copper indium telluride(110) surface (space group I-42d), slab thickness = 4.5 Å by r²SCAN → surface energy 0.31 J/m2
iron(111) surface (space group Fm-3m), slab thickness = 7.9 Å by WC (remark: doubtful) → surface energy 3.15 J/m2 [lab value: Fe (Im-3m): mean surface energy = 2 J/m² (rounded value)]
Nb2CN (space group P3m1), (11-20) surface, 6.6 Å film by PET-MAD-S 1.6 (machine-learned potential) → surface energy 1.81 J/m2
CuZnSTe (space group R3m), (11-20) surface, 7.6 Å film by PBEsol+D3(BJ) (remark: doubtful: it includes the strain energy of another functional's geometry) → surface energy 0.75 J/m2
rutile tungsten dioxide(001) surface, slab thickness = 6.7 Å by GGA-PBEsol → surface energy 1.86 J/m2
AlGaSb2(11-20) surface (space group R3m), slab thickness = 8.8 Å by GGA-PBE → surface energy 0.49 J/m2
HfN2W(11-20) surface (space group P-6m2), slab thickness = 7.4 Å by PET-OMat-S (machine-learned potential) → surface energy 1.99 J/m2
rutile vanadium dioxide(001) surface, slab thickness = 7.1 Å by GGA-PBE → surface energy 1.23 J/m2
AlCu(110) surface (space group P4/mmm), slab thickness = 11.8 Å by PET-OMAD-S (machine-learned potential) → surface energy 1.26 J/m2
Al4Cu(110) surface (space group Immm), slab thickness = 9.0 Å by rSCAN (remark: doubtful: it includes the strain energy of another functional's geometry) → surface energy 0.82 J/m2
L10 FeNi(110) surface, slab thickness = 8.8 Å by EAM (force field) → surface energy 1.90 J/m2
rock salt yttrium nitride(110) surface, slab thickness = 8.6 Å by PET-OMAD-S (machine-learned potential) → surface energy 2.45 J/m2
LaNi2SiSn(100) surface (space group I4mm), slab thickness = 4.3 Å by GGA-PBEsol (remark: doubtful: it includes the strain energy of another functional's geometry) → surface energy 1.44 J/m2
TiSiC2 (space group P63mc), (11-20) surface, 8.1 Å film by GGA-PBEsol (remark: doubtful: it includes the strain energy of another functional's geometry) → surface energy 2.24 J/m2
AlB3Cr(010) surface (space group Cm), slab thickness = 5.9 Å by DFT-LDA (remark: doubtful: it includes the strain energy of another functional's geometry) → surface energy 2.82 J/m2
BiGeTe2(110) surface (space group P2/m), slab thickness = 6.2 Å by PET-MAD-S 1.6 (machine-learned potential) → surface energy 0.15 J/m2